{"compound": "GaEt3 adsorbed on hydroxylated β-Ga2O3(010), with 5.8 terminal OH and 5.8 bridging OH per nm²", "system": "associative (non-dissociative) adsorption at 0.73 nm⁻²", "method": "r²SCAN+rVV10", "minimum Ga-O distance between adsorbate Ga and surface O [angstrom]": 2.12, "largest adsorption-induced change in Ga-C bond length [angstrom]": 0.024, "largest adsorption-induced change in C-H bond length [angstrom]": 0.010}
{"compound": "α-GaN", "system": "interstitial F, net magnetization 0 μB (q = +1), 1 μB (q = 0)", "method": "HISS", "remark": "one charge is never the lowest (negative U)", "ΔQ (+1/0) [amu^½ Å]": 7.69, "maximum ionic displacement between the +1 and 0 charge states [angstrom]": 1.58}